DFT results

| compound | space group | system | theory | remark | highest Γ-point phonon frequency [1/cm] | measured |
|---|---|---|---|---|---|---|
| Al₃PtY₃Si₂ | P6̄2m | - | SevenNet-0 (machine-learned potential) | without LO-TO splitting | 273 | - |
| MnCd₂S₃ | P6₃mc | +2% biaxial strain in the (11-20) plane | PET-OMat-S (machine-learned potential) | not the ground state; without LO-TO splitting | 299 | - |
| Zn₄MgSe₃Te₂ | R3m | +2% biaxial strain in the (0001) plane, other dimensions held | PET-OMat-S (machine-learned potential) | without LO-TO splitting | 289 | - |
| Zr₃Sc | P4/mmm | - | r2SCAN meta-GGA | without LO-TO splitting | 167 | - |
| rhombohedral BiFeO3 | R3c | -3% biaxial strain in the (0001) plane, other dimensions held | PBEsol0 | without LO-TO splitting | 749 | unstrained BiFeO3 (rhombohedral R3c): highest zone-centre phonon = 525 cm⁻¹ (bulk sample, E mode, Raman spectroscopy) |
| Mg2CdO3 | P-3m1 | -1.6% biaxial strain in the (10-10) plane | DFT (PBEsol) | without LO-TO splitting | 593 | - |
| RhHf₃ | Fm3̄m | on the lattice of Nb3Rh | BEEF-vdW | without LO-TO splitting | 172 | - |
| TeAsI | P3m1 | - | rVV10 | without LO-TO splitting | 200 | - |
| Be2Cd2SeTe3 | Amm2 | - | PET-OMat-S (machine-learned potential) | without LO-TO splitting | 453 | - |
| NbIr | P4/mmm | - | r2SCAN meta-GGA | without LO-TO splitting | 204 | - |
| Heusler AlNi₂Ta | - | +0.5% biaxial strain in the (001) plane | PET-MAD-S 1.6 (machine-learned potential) | without LO-TO splitting | 293 | - |
| Al₈NiCu₃ | Pm3̄m | on the lattice of NiPt3Al8 | DFT (PBEsol) | without LO-TO splitting | 294 | - |
| OsNb₁₁ | Immm | at 6 GPa | r2SCAN meta-GGA | without LO-TO splitting | 250 | - |
| NiRuHfSi₂ | I4̄m2 | - | r2SCAN meta-GGA | without LO-TO splitting | 540 | - |
| V₃HfP₂ | I4mm | - | PET-OMAD-S (machine-learned potential) | without LO-TO splitting | 418 | - |
| Sc2SeS | R-3m | - | HSE06 hybrid DFT | without LO-TO splitting | 358 | - |
| AlB2-type VB₂ | - | +3% shear strain between [0001] and [1-100] | r2SCAN meta-GGA | without LO-TO splitting | 937 | - |
| Ba4AsSe2Br | P2/m | on the lattice of Ba4AsSe2Cl | DFT (PBEsol) | without LO-TO splitting | 143 | - |
| AuNbTi | P4/nmm | +2.4% uniaxial strain along [100] | r2SCAN meta-GGA | without LO-TO splitting | 243 | - |
| NaAgAl2S4 | I-4 | -1% biaxial strain in the (001) plane | r2SCAN meta-GGA | without LO-TO splitting | 445 | - |
| Al₃GaInN₅ | Imm2 | - | PET-OMAD-S (machine-learned potential) | without LO-TO splitting | 775 | - |
| GaIn₄As₃Sb₂ | R3m | at 1.5 GPa | r2SCAN meta-GGA | without LO-TO splitting | 228 | - |
| SnHf₂S₃Se₃ | P3m1 | -3% biaxial strain in the (0001) plane | rVV10 | without LO-TO splitting | 344 | - |
| Ga₃La₂Mg | P4/mmm | - | HSE06 hybrid DFT | without LO-TO splitting | 213 | - |
| TeSe₂ | C2/m | +2% uniaxial strain along [001] | optPBE-vdW | without LO-TO splitting | 185 | - |
| In2AlBAs4 | Amm2 | +2.25% biaxial strain in the (001) plane, other dimensions held | DFT (PBEsol) | without LO-TO splitting | 499 | - |
| HgTlInSnBr4 | Cm | - | r2SCAN meta-GGA | without LO-TO splitting | 129 | - |
| AlTi₂Mo | Fm3̄m | on the lattice of MoMn2Al | DFT (PBEsol) | without LO-TO splitting | 453 | - |
| LuNbO4 | Cmc21 | - | DFT (PBEsol) | without LO-TO splitting | 886 | - |
| GaIn₂AsP₂ | Imm2 | - | DFT (PBEsol) | without LO-TO splitting | 352 | - |
| PNO | I212121 | - | PET-MAD-S 1.6 (machine-learned potential) | without LO-TO splitting | 1249 | - |
| Ag₂MgSrSi₂ | P3̄m1 | - | HSE06 hybrid DFT | without LO-TO splitting | 255 | - |